At the r2SCAN level, VNb₂SiGe₅ [C2] shows a mean distance between the vanadium site and the 10 closest atoms of 2.731 Å.